| compound | space group | system | functional | remark | result |
|---|---|---|---|---|---|
| cubic CdCo3O4 | No. 221 | - | revPBE | not the ground state; without LO-TO splitting | top zone-centre optical mode 535 cm⁻¹ |
| rhombohedral InTaO2 | No. 166 | under 15 GPa | DFT (PBEsol) | - | density of states within about 0.2 eV of the Fermi energy 0.291 states/eV per atom |
| Ti2GeO6 | C222 | - | PBE+U | - | average volume per atom 19.9 Å³ per atom |
| hexagonal Ni7Sn4 | No. 187 | - | DFT (PBEsol) | - | calculated band gap 0.00 eV |
| monoclinic YSc2Al3N6 | No. 12 | +2% (001) biaxial strain, out-of-plane dimension fixed | PET-OMAD-S (machine-learned potential) | - | elastic strain energy 12.56 meV/atom; average of the two in-plane principal stresses (tension taken as positive) 9.317 GPa |
| orthorhombic Na4Mn4PAs3 | No. 25 | magnetic ordering: ferromagnetic | optB88-vdW | - | magnetic moment 0.50 Bohr magnetons per atom |
| rhombohedral Ca10As5ClBr4 | No. 166 | - | DFT (PBE) | - | reciprocal of the direction-averaged inverse hole effective mass 0.581 m_0 |
| SiV2MoO10 | - | free-standing 2D crystal, uniaxially strained in-plane by +3%, normal to a shortest lattice vector | DFT (PBEsol) | - | elastic strain energy 2.358 meV/atom; uniaxial stress (tension positive) 1.206 N/m |
| trigonal Ta2NbMoCo8 | No. 156 | - | PET-OMat-S (machine-learned potential) | - | wavenumber of the lowest-lying optical phonon at the Brillouin zone centre (negative if imaginary) 54.05 cm⁻¹ |
| hexagonal ScRuP | No. 189 | (0001) biaxial strain, ε = +1% | DFT (PBE) | - | average volume per atom 15.2 Å³ per atom |
| Sc2GaAlO6 | P-6m2 | -2.25% uniaxial strain along [1-100], other dimensions held | SCAN | - | electron effective mass m* 0.59 m_0 |
| RbLi2CuO2 | I4mm | - | DFT (PBEsol) | - | electron effective mass m* 0.71 m_0 |